Computed values

YbCuSb (P63/mmc) by HSE12s (remark: doubtful) => mean density of states in a window of roughly ±0.4 eV centred on E$_{F}$ 0.052 states/eV per atom
rhombohedral KPtF$_{6}$ (potassium hexafluoroplatinate(V)) (R-3m, No. 166) by vdW-DF-C09 => mean density of states in a window of roughly ±0.4 eV centred on E$_{F}$ 0.893 states/eV per atom
tetragonal Ti$_{2}$MoGa$_{2}$ (P4/mbm, No. 127), substitutional Ge impurity at the Ga site (Ge$_{Ga}$), 1 out of 12 by GGA-PBEsol => mean density of states in a window of roughly ±0.4 eV centred on E$_{F}$ 0.645 states/eV per atom
orthorhombic TaMoRhCo (Fmmm, No. 69) by GAM => mean density of states in a window of roughly ±0.4 eV centred on E$_{F}$ 0.951 states/eV per atom, ΔH$_{mix}$ relative to Mo$_{2}$RhCo (Pmmm) and Ta$_{2}$RhCo (Pmmm) -10.89 meV/atom
tetragonal Nb$_{3}$Au$_{2}$ (I4/mmm, No. 139) by MS2 => mean density of states in a window of roughly ±0.4 eV centred on E$_{F}$ 0.649 states/eV per atom
triclinic Pt$_{4}$Cu$_{5}$Ge (P-1, No. 2), neutral vacant Pt site (Va$_{Pt}$) (next to 7 Cu, 2 Ge and 3 Pt), 30-site supercell by HSE => mean density of states in a window of roughly ±0.4 eV centred on E$_{F}$ 0.235 states/eV per atom
tetragonal Y$_{2}$Ni$_{3}$TlGe$_{4}$ (P-4m2, No. 115) by HSE12 => mean density of states in a window of roughly ±0.4 eV centred on E$_{F}$ 0.270 states/eV per atom
monoclinic Mg$_{8}$Rh$_{2}$Au (C2/m, No. 12) by r²SCAN => mean density of states in a window of roughly ±0.4 eV centred on E$_{F}$ 0.335 states/eV per atom